cubic MgS(100)/tetragonal CuAlS$_2$(110) heterostructure by r²SCAN+rVV10 with HSE06 band edges => valence band step from CuAlS$_2$ to MgS -1.45 eV, conduction band step from CuAlS$_2$ to MgS -0.747 eV
Pm-3m FeCo(110) on Pm-3m SrTiO3(100), fit 2 by r²SCAN+rVV10 => minimum distance across the interface d$_{min}$ 2.01 Å, interface dipole Δ 0.899 eV
P42/mnm MgF2(100) on Pmn21 Te2SO7(010), fit 3 by r²SCAN+rVV10 with HSE06 band edges => valence band step from Te$_2$SO$_7$ to MgF$_2$ -1.30 eV, conduction band step from Te$_2$SO$_7$ to MgF$_2$ 3.51 eV
R-3m B6P(01-12) on R-3m B6As(01-12) by r²SCAN+rVV10 with HSE06 band edges => valence band step from B$_6$As to B$_6$P -0.0835 eV, conduction band step from B$_6$As to B$_6$P -0.272 eV
ZrC on GaP(110) by r²SCAN with HSE06 band edges (remark: this method failed a lab check: a barrier's change between two contacts on one III–V crystal; this method failed a lab check: a barrier's change between two nitrides or other such compounds on Si or Ge) => E$_c$ − E$_F$ at the interface 1.23 eV, E$_F$ − E$_v$ at the interface 1.00 eV
Ag on a CdSe(0001) substrate by r²SCAN with HSE06 band edges (remark: this method failed a lab check: a barrier's change between two contacts on one III–V crystal; this method failed a lab check: a barrier's change between two nitrides or other such compounds on Si or Ge) => E$_c$ − E$_F$ at the interface 0.332 eV, E$_F$ − E$_v$ at the interface 1.08 eV [expt.: Ag on CdSe: Schottky barrier for electrons 0.43 eV (300 K, n-type, highest reported value)]
KBeAs [P6$_3$/mmc] by DFT-HSE06 => computed band gap 1.71 eV
Mg2Ti2Cu2O [I4/mmm] by DFT-r2SCAN => cell volume per atom 15.6 Å^3/atom
C2/m Al2O3(100) on F-43m AlAs(100) by r²SCAN+rVV10 with HSE06 band edges => valence band step from AlAs to Al$_2$O$_3$ -3.86 eV, conduction band step from AlAs to Al$_2$O$_3$ 0.798 eV
Fm-3m KBr(100) on I4/mmm Na4OI2(001) by r²SCAN+rVV10 with HSE06 band edges => valence band step from Na$_4$OI$_2$ to KBr -1.80 eV, conduction band step from Na$_4$OI$_2$ to KBr -0.00410 eV
trigonal MgBr$_2$(0001) grown on cubic AlAs(110) by r²SCAN+rVV10 => work of separation 0.172 J/m², minimum distance across the interface d$_{min}$ 3.73 Å, interface dipole Δ -0.0832 eV
hexagonal SrIn$_2$P$_2$(0001)/tetragonal LuVO$_4$(100) heterostructure by r²SCAN+rVV10 with HSE06 band edges => valence band step from LuVO$_4$ to SrIn$_2$P$_2$ 3.16 eV, conduction band step from LuVO$_4$ to SrIn$_2$P$_2$ -0.264 eV
Ta$_5$Ga$_2$N(118) surface [I4/mmm] by DFT-r2SCAN => work function 3.95 eV
cubic LiBr(100) grown on hexagonal BeO(10$\bar{1}$0) by r²SCAN+rVV10 => work of separation 0.354 J/m², minimum distance across the interface d$_{min}$ 1.99 Å, interface dipole Δ 0.496 eV
cubic CoSi(100) grown on rock-salt MgO(100), lattice match 2 by r²SCAN+rVV10 => minimum distance across the interface d$_{min}$ 2.22 Å, interface dipole Δ 2.52 eV
film of α-Al(110) on zinc-blende BeTe(110) by r²SCAN+rVV10 with HSE06 band edges (remark: this method failed a lab check: a barrier's change between two metals on one substrate) => E$_c$ − E$_F$ at the interface 1.45 eV, E$_F$ − E$_v$ at the interface 0.930 eV